1. cubic Co3Fe [No. 221], (111)-oriented surface, 4.0 Å film: r2SCAN net magnetization 2.15 μ_B/atom